Computed values

formula & system & method & result \\
\hline
gaseous Sc(tBu)Cl2 & name: (tert-butyl)dichloroscandium & ωB97X-D3(BJ) & Sc-C distance (center to ligand) 2.108 Å; Sc-Cl distance (center to ligand) 2.312 Å; C-Sc-Cl angle 115 degrees; Cl-Sc-Cl angle 129 degrees \\
product complex of the gas-phase protolysis ScCp3 + CH3OH → Sc(CH3O)Cp2 + CpH & total electron spin 0 & ωB97X-D3(BJ) & Sc-C distance (bond that the reaction breaks) 2.94 Å; Sc-C Mayer bond order (bond that the reaction breaks) 0.25; H-O distance (bond that the reaction breaks) 2.64 Å; H-O Mayer bond order (bond that the reaction breaks) 0.00; Sc-O distance (bond that the reaction forms) 1.91 Å; Sc-O Mayer bond order (bond that the reaction forms) 0.89 \\
reactant complex of the gas-phase ligand exchange Sc(MeCp)3 + Al(CH3)3 → Sc(MeCp)2(CH3) + Al(MeCp)(CH3)2 & total electron spin 0 & ωB97X-D3(BJ) & Sc-C distance (bond that the reaction breaks) 2.45 Å; Sc-C Mayer bond order (bond that the reaction breaks) 1.03; Al-C distance (bond that the reaction breaks) 1.97 Å; Al-C Mayer bond order (bond that the reaction breaks) 1.04; Sc-C distance (bond that the reaction forms) 5.69 Å; Sc-C Mayer bond order (bond that the reaction forms) 0.00 \\